Calculated properties

According to DFT-PBEsol, wurtzite Al0.75Sc0.25N with Ga on 16.7% of the cation sites ((0001) film at -3% biaxial strain, one quasi-random Al28Sc12Ga8N48 cell, uniform polarization reversal through the layered hexagonal structure) has a ferroelectric polarization P_s along c, half of the total reversal 2P_s of 135.2 μC cm⁻². According to DFT (r2SCAN), wurtzite-structure Al0.75Sc0.25N with 8.33% of its cation sites occupied by Y ((0001) film at +2% biaxial strain, one quasi-random Al32Sc12Y4N48 cell, uniform polarization reversal through the layered hexagonal structure) has a ferroelectric polarization P_s along c, half of the total reversal 2P_s of 96.4 μC cm⁻². At the DFT (LDA) level, wurtzite-structure Al0.83Sc0.17N with 8.33% of its cation sites occupied by Y (stress-free, one quasi-random Al36Sc8Y4N48 cell, uniform polarization reversal through the layered hexagonal structure) shows a ferroelectric polarization P_s along c, half of the total reversal 2P_s of 114.7 μC cm⁻². According to DFT (r2SCAN), wurtzite-structure Al0.75Sc0.25N with 16.7% of its cation sites occupied by Y ((0001) film at -3% biaxial strain, one quasi-random Al28Sc12Y8N48 cell, uniform polarization reversal through the layered hexagonal structure) has a ferroelectric polarization P_s along c, half of the total reversal 2P_s of 119.2 μC cm⁻². At the DFT (r2SCAN) level, wurtzite-structure AlN with 16.7% of its cation sites occupied by B ((0001) film at -3% biaxial strain, one quasi-random Al40B8N48 cell, uniform polarization reversal through the layered hexagonal structure) shows a ferroelectric polarization P_s along c, half of the total reversal 2P_s of 155.6 μC cm⁻².